Calculated properties

Within PET-OMAD-S (machine-learned potential), orthorhombic In4GaScAs6 in #25 is found to have a B_0 of 55 GPa. Within DFT (PBEsol), tetragonal Ca5PdCd4 in #123 is found to have a B_0 of 40 GPa. orthorhombic URh2Ga2 in #69 was studied in MACE-MPA-0 (machine-learned potential), where its B_0 equals 122 GPa. Within SevenNet-l3i5 (machine-learned potential), tetragonal Pd12In2AlGa in #139 is found to have a B_0 of 155 GPa.